Calculated properties

Se2Te [C2] by TASK -> average electron effective mass 0.17 mₑ
SiCl3 [R-3], -1.6% biaxial strain in the (0001) plane by r2SCAN+rVV10 -> average electron effective mass 1.62 mₑ
Rb2NaNF6 [Fm-3m] by LDA -> average electron effective mass 1.36 mₑ
Ba3Ca2Nb4O15 [P3m1] by PBEsol -> average electron effective mass 0.80 mₑ
MgTlAlTe4 [I-4] by PBEsol -> average electron effective mass 0.29 mₑ
C7H6FN3O4S2 [P1], -1.2% biaxial strain in the (001) plane by optB88-vdW (remark: doubtful) -> average electron effective mass 6.78 mₑ
C3H5AuClN [P2_1/m], at 2 GPa by HSE06+D3 -> average electron effective mass 1.85 mₑ
AuAlO2 [Pna21] by HSE06 -> average electron effective mass 0.93 mₑ
CsMg3ZnPAs2 [Pmm2] by vdW-DF3-opt2 -> average electron effective mass 0.22 mₑ
LaLuAl2O6 [R32] by PBEsol -> average electron effective mass 1.60 mₑ
ordered YGa0.5Al0.5N2 [C2/m], -1% uniaxial strain along [010] by TASK (remark: doubtful) -> average electron effective mass 0.38 mₑ
Ba2MnP2O8 [C2/m], +1.6% biaxial strain in the (001) plane, other dimensions held by HSE06 -> average electron effective mass 0.86 mₑ
Pb3Cd2S4Se [R3m] by r2SCAN -> average electron effective mass 0.21 mₑ
C6H10S2 [P2_1/c], +1.5% biaxial strain in the (001) plane by r2SCAN+rVV10 (remark: doubtful) -> average electron effective mass 0.86 mₑ
GeCl4 [I-42m], at 6 GPa by r2SCAN+D3(BJ) -> average electron effective mass 0.89 mₑ
SrCa2MoN4 [Pmn2_1], at 4 GPa by N12 (remark: doubtful) -> average electron effective mass 1.90 mₑ